Simulation summary

Compound  Case  Method  Remark  ΔEf (charge -1) [eV]
fluorine interstitial in melt-quenched amorphous InGaZnO4 (3 K/ps)  mean over 3 sites with 1 Ga + 2 Zn around the defect's anion, Fermi level at the conduction band minimum, against ½F2  DFT-HSE06  a learned potential made the glass; not checked against measurements  -2.88